DFT results

| crystal | symmetry | system | method | remark | energy per atom referenced to the R3̄ structure [meV per atom] |
|---|---|---|---|---|---|
| ferroelectric LiNbO3 | R3c | started as R3c | SevenNet-l3i5+D3(BJ) (machine-learned potential) | - | -26.97 |
| S | P3₂21 | - | DFT-LDA | doubtful: it includes the strain energy of another functional's geometry | -10.78 |